Computed values

Q: What does r2SCAN+rVV10 give for La5Si3(10-12) [P6_3/mcm, No. 193]?
A: The electron work function is 3.00 eV.

Q: What does DFT (r2SCAN) give for MnGa4(321) [Im-3m, No. 229]?
A: The electron work function is 4.31 eV.

Q: What does DFT (r2SCAN) give for B2 CoBe(310)?
A: The electron work function is 4.34 eV.

Task: estimate the DFT (r2SCAN) result for NbW2B4(017) [Immm, No. 71].
Answer: electron work function 4.40 eV

Task: estimate the DFT (r2SCAN) result for ThOs2SiC(112) [Cmcm, No. 63].
Answer: electron work function 3.95 eV

Q: What does DFT (r2SCAN) give for Hf5Al3C(10-10) [P6_3/mcm, No. 193]?
A: The electron work function is 4.71 eV.

Task: estimate the DFT (r2SCAN) result for NiPdAl2(102) [P4/mmm, No. 123] (no spin).
Answer: electron work function 4.82 eV

Q: What does DFT (r2SCAN) give for Y2Al3Si(0001) [R-3m, No. 166]?
A: The electron work function is 2.93 eV.

Q: What does DFT (r2SCAN) give for CaAcIn(11-24) [P6_3/mmc, No. 194]?
A: The electron work function is 3.03 eV.

Q: What does DFT (r2SCAN) give for the (10-10) surface of Ti4GaN2 [P63/mmc]?
A: The electron work function is 3.76 eV.

Task: estimate the DFT (r2SCAN) result for YTl2(010) [Cmmm, No. 65].
Answer: electron work function 3.47 eV

Task: estimate the DFT (r2SCAN) result for ThZr2Fe9(01-12) [R-3m, No. 166].
Answer: electron work function 3.93 eV

Q: What does DFT (r2SCAN) give for Sc2TaN3(010) [Pnma, No. 62]?
A: The electron work function is 2.10 eV.

Q: What does DFT (r2SCAN) give for YTaRu2(210) [Fm-3m, No. 225]?
A: The electron work function is 3.47 eV.

Task: estimate the DFT (r2SCAN) result for MgCoAl2(010) [Cmcm, No. 63] (no spin).
Answer: electron work function 3.08 eV

Q: What does r2SCAN+rVV10 give for KPt6TlB2(0001) [P6/mmm, No. 191]?
A: The electron work function is 4.65 eV.

Q: What does DFT (r2SCAN) give for Nb4Au(115) [Fmmm, No. 69]?
A: The electron work function is 4.50 eV.

Task: estimate the DFT (r2SCAN) result for the (010) surface of Tb2Pt9Ge3 [C2/c].
Answer: electron work function 4.35 eV

Q: What does DFT (r2SCAN) give for CsCl-type ThBi(211)?
A: The electron work function is 3.64 eV.

Task: estimate the DFT (r2SCAN) result for ZrZn2In(221) [P4/mmm, No. 123].
Answer: electron work function 4.11 eV

Q: What does r2SCAN+rVV10 give for the (130) surface of LaYbSe3 [Cmcm]?
A: The electron work function is 4.41 eV.

Q: What does DFT (r2SCAN) give for Ho3Cu7Si4(201) [C2/m, No. 12]?
A: The electron work function is 3.59 eV.

Q: What does r2SCAN+D4 give for hexagonal Sb2Te(01-13) [P-3m1, No. 164]?
A: The electron work function is 4.32 eV.

Task: estimate the r2SCAN+rVV10 result for the (101) surface of Sc2AuZn [P4/mmm].
Answer: electron work function 3.51 eV

Q: What does DFT (r2SCAN) give for Hf4C3(0001) [R-3m, No. 166]?
A: The electron work function is 4.82 eV.

Q: What does DFT (r2SCAN) give for WRu2Zn(331) [Fm-3m, No. 225]?
A: The electron work function is 4.59 eV.

Task: estimate the DFT (r2SCAN) result for LiCu3(100) [I4/mmm, No. 139].
Answer: electron work function 3.84 eV

Task: estimate the DFT (r2SCAN) result for Pd3Pt2(105) [I4/mmm, No. 139].
Answer: electron work function 5.38 eV

Q: What does DFT (r2SCAN) give for Ba2Ca4Co6I3(0001) [P-6m2, No. 187]?
A: The electron work function is 4.11 eV.

Task: estimate the r2SCAN+rVV10 result for PaZr2(061) [Cmcm, No. 63].
Answer: electron work function 3.99 eV

Task: estimate the DFT (r2SCAN) result for Zr4AuIn3(110) [P4/mmm, No. 123].
Answer: electron work function 3.89 eV

Task: estimate the r2SCAN+rVV10 result for the (210) surface of BaSrSb3 [Pnna].
Answer: electron work function 3.12 eV